According to DFT (PBEsol), Cd2 S1 Se1 (space group #160) (-2% equibiaxial strain in (0001)) has a strain component in the direction normal to (0001) of 1.819 %.
At the DFT (PBEsol) level, α-BiFeO₃ (-1.5% equibiaxial strain in (0001)) shows a strain component in the direction normal to (0001) of 1.400 %.
According to DFT (PBEsol), Bi2 Cu1 Li1 S6 (space group #146) (+2.4% equibiaxial strain in (0001)) has a strain component in the direction normal to (0001) of -2.895 %.
At the DFT (PBE) level, Sc2InGa2N5 (space group R-3m) (+1.5% biaxial strain in the (0001) plane) shows a strain component in the direction normal to (0001) of -0.638 %.
According to DFT (PBE), 2H-SiC (space group P63mc) (+2% biaxial strain in the (0001) plane) has a strain component in the direction normal to (0001) of -0.356 %.
According to DFT (PBEsol), Mo1 N1 (space group #194) (+0.8% equibiaxial strain in (0001)) has a strain component in the direction normal to (0001) of -0.440 %.
At the DFT (PBE) level, Mo1 N3 Ta1 W1 (space group #156) (-1% equibiaxial strain in (0001)) shows a strain component in the direction normal to (0001) of 0.691 %.
According to DFT (PBEsol), corundum-type In₂O₃ (space group #167) (-1.5% equibiaxial strain in (0001)) has a strain component in the direction normal to (0001) of 1.661 %.
According to PBE+D3(BJ), SmSI-type HfNCl (+0.5% equibiaxial strain in (0001)) has a strain component in the direction normal to (0001) of -0.366 %.
At the r²SCAN+D3(BJ) level, S1 Se3 Sn2 (space group #164) (+0.5% equibiaxial strain in (0001)) shows a strain component in the direction normal to (0001) of -0.403 %.
At the DFT (PBEsol) level, Ag1 Cl1 La1 N1 (space group #160) (+2% equibiaxial strain in (0001)) shows a strain component in the direction normal to (0001) of -2.205 %.
At the DFT (PBEsol) level, Ge1 Mg1 O3 (space group #155) (+1.2% equibiaxial strain in (0001)) shows a strain component in the direction normal to (0001) of -0.674 %.
According to r2SCAN meta-GGA, C8 Si7 Sn1 (space group #156) (-2.4% equibiaxial strain in (0001)) has a strain component in the direction normal to (0001) of 0.514 %.
According to DFT (PBE), nickeline (NiAs) (space group P63/mmc) (-0.8% biaxial strain in the (0001) plane) has a strain component in the direction normal to (0001) of 0.762 %.
At the DFT (PBEsol) level, wurtzite CdO (+2% equibiaxial strain in (0001)) shows a strain component in the direction normal to (0001) of -4.462 %.
According to rev-vdW-DF2, Ge1 S1 (space group #160) (-1% equibiaxial strain in (0001)) has a strain component in the direction normal to (0001) of 1.325 %.